{"compound": "crystal of GaN with magnesium doping of 10^17 per cm³, thermally annealed at 800 °C following 1350 °C growth at anion share 1 under hydrogen at 10^−2 bar", "method": "HSE (33% exact exchange)", "remark": "hydrogen from H2 or its compound with the anion, whichever gives it the lower chemical potential", "acceptor level measured from the valence-band edge [eV]": 0.461}
{"compound": "crystal of GeO2 with indium doping of 10^15 per cm³, thermally annealed at 1000 °C following 1000 °C growth at anion share 0.9 under hydrogen at 10^−0.5 bar", "method": "VASP (PBEsol with hybrid band edges)", "remark": "hydrogen from H2 or its compound with the anion, whichever gives it the lower chemical potential", "acceptor level measured from the valence-band edge [eV]": 0.112}
{"compound": "cubic phase of BN grown with anion share 0.1 at 1000 °C and containing beryllium impurities at 10^17.1 per cm³", "method": "VASP (PBEsol with hybrid band edges)", "acceptor level measured from the valence-band edge [eV]": 0.378}
{"compound": "Li-doped Cu2O (10^16.1 cm⁻³) grown at 860 °C with an anion share of 1", "method": "Our DFT code (r2SCAN)", "acceptor level measured from the valence-band edge [eV]": 0.145, "compensating charge density (log10 of the value in cm⁻³)": 15.97}
{"compound": "CuGaSe2, doped with 10^15 cm⁻³ Be, grown at 370 °C with anion share 1 and copper share 0.9", "method": "VASP (PBEsol)", "acceptor level measured from the valence-band edge [eV]": 0.0408}
{"compound": "aluminum-doped 4H-SiC with a doping concentration of 10^18 cm⁻³, grown at 1600 °C and anion share 1", "method": "HSE06 with PBEsol spin-orbit shift and charged-cell correction", "acceptor level measured from the valence-band edge [eV]": 0.213}
{"compound": "crystal of Ga2O3 with zinc doping of 10^15 per cm³, thermally annealed at 950 °C following 950 °C growth at anion share 1 under hydrogen at 10^0 bar", "method": "Our DFT code (r2SCAN)", "remark": "hydrogen from H2 or its compound with the anion, whichever gives it the lower chemical potential", "acceptor level measured from the valence-band edge [eV]": 0.385}
{"compound": "Li-doped ZnO (10^18 cm⁻³) grown at 700 °C with an anion share of 0.8", "method": "VASP (PBEsol)", "acceptor level measured from the valence-band edge [eV]": 0.234}
{"compound": "Ta-doped WSe2 (10^19.3 cm⁻³) grown at 600 °C with an anion share of 0.5", "method": "HSE06 with charged-cell correction", "acceptor level measured from the valence-band edge [eV]": 0.151}
{"compound": "crystal of BAs with beryllium doping of 10^19.36 per cm³, thermally annealed at 700 °C following 800 °C growth at anion share 0 under hydrogen at 10^−1 bar", "method": "HSE (25% exact exchange, 33% in cubic BN)", "acceptor level measured from the valence-band edge [eV]": 0.0488}
{"compound": "Li-doped (10^20.6 cm⁻³) CdTe alloyed with 25% ZnTe and grown at 1000 °C with an anion share of 1", "method": "HSE (33% exact exchange) with PBEsol spin-orbit shift", "acceptor level measured from the valence-band edge [eV]": 0.0485}
{"compound": "Si, doped with 10^15.3 cm⁻³ In, grown at 1100 °C", "method": "HSE (25% exact exchange in Si, 33% in Ge)", "acceptor level measured from the valence-band edge [eV]": 0.131}
{"compound": "GaP, doped with 10^19 cm⁻³ Be, grown at 1000 °C with anion share 0.5", "method": "HSE (33% exact exchange) with charged-cell correction", "acceptor level measured from the valence-band edge [eV]": 0.0392}
{"compound": "SiGe:Ga (28% Ge, N_Ga = 10^19.45 cm⁻³, T_growth = 700 °C)", "method": "HSE (25% exact exchange in Si, 33% in Ge)", "acceptor level measured from the valence-band edge [eV]": 0.0397}
{"compound": "GaSb, doped with 10^19.51 cm⁻³ Zn, grown at 400 °C with anion share 0.65 and 10^−1 bar of hydrogen, annealed at 400 °C", "method": "HSE (33% exact exchange) with PBEsol spin-orbit shift", "acceptor level measured from the valence-band edge [eV]": 0.0106}
{"compound": "GaAs, doped with 10^20.7 cm⁻³ Be, grown at 1000 °C with anion share 0.65 and 10^−1 bar of hydrogen, annealed at 550 °C", "method": "HSE (33% exact exchange) with charged-cell correction", "acceptor level measured from the valence-band edge [eV]": 0.0205}
{"compound": "CuAlS2, doped with 10^18 cm⁻³ Zn, grown at 400 °C with anion share 1 and copper share 1", "method": "VASP (PBEsol)", "acceptor level measured from the valence-band edge [eV]": 0.215, "thermodynamic supersaturation [eV]": -0.364}
{"compound": "gallium-doped germanium grown at 900 °C with a dopant concentration of 10^20.57 cm⁻³", "method": "VASP (PBEsol with hybrid band edges)", "acceptor level measured from the valence-band edge [eV]": 0.00817, "log10 of the solubility limit in cm⁻³": 20.67}
{"compound": "CuScO2, doped with 10^19.6 cm⁻³ Mg, grown at 580 °C with anion share 1 and copper share 1 and 10^−1 bar of hydrogen, annealed at 450 °C", "method": "Our DFT code (r2SCAN)", "remark": "hydrogen from H2 or its compound with the anion, whichever gives it the lower chemical potential", "acceptor level measured from the valence-band edge [eV]": 0.256}
{"compound": "GaSb with 40% AlSb, doped with 10^19.33 cm⁻³ Zn, grown at 700 °C with anion share 0.6 and 10^−3 bar of hydrogen, annealed at 350 °C", "method": "VASP (PBEsol with hybrid band edges)", "acceptor level measured from the valence-band edge [eV]": 0.0198, "log10 of the solubility limit in cm⁻³": 20.14}
{"compound": "Na-doped SnSe (10^19.83 cm⁻³) grown at 700 °C with an anion share of 1", "method": "HSE (33% exact exchange)", "acceptor level measured from the valence-band edge [eV]": 0.00300}
{"compound": "MoTe2, doped with 10^18.4 cm⁻³ Sb, grown at 650 °C with anion share 0.3", "method": "HSE06 with charged-cell correction", "acceptor level measured from the valence-band edge [eV]": 0.189}
{"compound": "Be-doped (10^18.5 cm⁻³) GaP alloyed with 24% GaAs and grown at 950 °C with an anion share of 0.5", "method": "HSE (33% exact exchange) with charged-cell correction", "acceptor level measured from the valence-band edge [eV]": 0.0347}
{"compound": "Mg-doped GaAs (10^20.58 cm⁻³) grown at 900 °C with an anion share of 0.6", "method": "Our DFT code (r2SCAN)", "acceptor level measured from the valence-band edge [eV]": 0.0208, "log10 of the solubility limit in cm⁻³": 19.71}